DFT results

Formula	Symmetry	Method	Volume [Å³/atom]
PSe2	#5	optPBE-vdW	28